Calculations on monoclinic ordered CdS0.75Te0.25 [Pm] with DFT (PBEsol) yield a bulk modulus of 54 GPa. Calculations on triclinic Cs6B2AsP3 [P1] with MACE-MPA-0 (machine-learned potential) yield a bulk modulus of 12 GPa. Calculations on orthorhombic LiSi2Sb3 [Imm2] with DFT (PBEsol) yield a bulk modulus of 37 GPa. With HSE06 hybrid DFT, we obtain for TaTi2SiC4 [P3m1] a bulk modulus of 198 GPa.